DFT-r2SCAN gives Na₃Cr₃GeSe₈ (R3̄m) a formation energy from the elements of -0.93 eV atom⁻¹.
r2SCAN+U+rVV10 predicts that CoC₂O₄·4H₂O (P1̄) has an effective mass of electrons of 5.10 m_e.
DFT-r2SCAN gives Ca2CrN2 (C2/m) a principal component of the electric field gradient at the chromium site of 11.6 ×10²¹ V/m², a quadrupole asymmetry parameter for chromium of 0.52, a magnitude of CQ(Cr) of 42.0 MHz and a highest-frequency Cr NQR line of 21.9 MHz.
DFT-r2SCAN gives Na₂CuHgF₈ (P1̄) an effective mass of electrons of 7.10 m_e.
r2SCAN+U gives AlVMoO6 (P42nm) an effective mass of electrons of 4.10 m_e.
DFT-r2SCAN gives MgTiSiO₅ (P1) an average Mg Bader charge of 1.78 e, an average Ti Bader charge of 2.40 e, an average Si Bader charge of 3.31 e and an average O Bader charge of -1.50 e.
DFT-r2SCAN predicts that elpasolite Rb₂KHoF₆ (Fm3̄m) has a formation energy from the elements of -3.57 eV atom⁻¹.
r2SCAN+U shifted to the HSE06 gap gives CaMo(PO₄)₂ (C2/m) a theoretical absorption onset energy minus bandgap of 1.06 eV, an absorption threshold for vertical transitions at α = 10 μm⁻¹ of 3.76 eV, an absorption coefficient at 589 nm from direct transitions of 0.48 per μm and an ideal solar cell efficiency η (thickness L = 0.5 μm, direct absorption) of 5.8 %.
DFT-r2SCAN predicts that HfRuIrZn (Pmmm) (remark: metallic, and in good metals electrons carry most of the heat) has a bulk/shear modulus ratio of 2.74, a longitudinal wave velocity of 4.67 km s⁻¹, a shear sound velocity of 2.31 km s⁻¹, a vm of 2.60 km s⁻¹, a Debye temperature TD of 312 K and a κL,min of 0.84 W/m·K.
DFT-r2SCAN predicts that Y₄FeGa (P1̄) has a volume scaling exponent of the magnetic moment of 0.78 and a modulus of hydrostatic compression of 47.3 GPa.
DFT-r2SCAN gives Y₅Ru₄Pt (P4/mmm) a σ_abs/V for a small spherical nanoparticle in water at λ = 400–700 nm of 20 μm²/μm³ and a σ_abs/V for a small spherical nanoparticle in water at λ = 700–1350 nm of 6.6 μm²/μm³.
DFT-r2SCAN predicts that Cu₃FeS₄ (I4̄2m) (remark: metallic, and in good metals electrons carry most of the heat) has a PBEsol Wiedemann-Franz electronic thermal conductivity κel at 300 K of 12 W/m·K, a bulk/shear modulus ratio of 3.89, a longitudinal wave velocity of 5.10 km s⁻¹, a shear sound velocity of 2.23 km s⁻¹, a vm of 2.52 km s⁻¹, a Debye temperature TD of 288 K and a κL,min of 0.79 W/m·K.
DFT-r2SCAN predicts that Zr₂CuGe (P2₁/m) has a Zr 4d orbital occupancy per atom of 3.1, a centroid of the occupied Zr 4d PDOS (EF = 0) of -1.69 eV, a Cu 3d orbital occupancy per atom of 9.6, a centroid of the occupied Cu 3d PDOS (EF = 0) of -3.55 eV, a Ge 4s orbital occupancy per atom of 1.4 and a centroid of the occupied Ge 4s PDOS (EF = 0) of -8.95 eV.
DFT-r2SCAN gives Li₈SbS₆ (R3̄) an average Li Bader charge of 0.89 e, an average Sb Bader charge of 1.51 e and an average S Bader charge of -1.43 e.
DFT-r2SCAN gives Sc₄ZrRh (C2/m) a bulk resistivity times mean free path along the axis where the product is largest of 27.9 ×10⁻¹⁶ Ω m² and a degree of transport spin polarisation of 11 %.
DFT-r2SCAN predicts that Nb₃Ru₂Ir (Cmmm) has an average atomic basin volume of niobium from Bader analysis of 13.1 Å³, an average atomic basin volume of ruthenium from Bader analysis of 17.9 Å³ and an average atomic basin volume of iridium from Bader analysis of 20.1 Å³.